With RPBE, we obtain for Nb₂O₉Pb₃Zr (P4mm) a D(E) averaged from about 0.4 eV below to about 0.4 eV above E_F of 0.285 states/eV per atom.